DFT results

A fluorine substitutional on oxygen (F_O) in ordered Sr0.25Ca0.75HfO3 (space group Pm) (site 1b at 0.09 0.5 0.49, in the growth that favours it most) was studied in r²SCAN with HSE06 band edges, where its formation energy with Fermi level in mid gap equals -1.09 eV.